First-principles data

With PBEsol, we obtain for InPS2Se2 in P1 an enthalpy of formation of -0.32 eV/atom.

With r2SCAN, we obtain for VPtPdCu in F-43m an enthalpy of formation of -0.25 eV/atom.

With PBEsol, we obtain for La2InGaC2O2 in P3m1 an enthalpy of formation of -1.15 eV/atom.

With HSE06, we obtain for Sr2Pt3Sb4 in P-4m2 (remark: doubtful: it includes the strain energy of another functional's geometry) an enthalpy of formation of -0.81 eV/atom.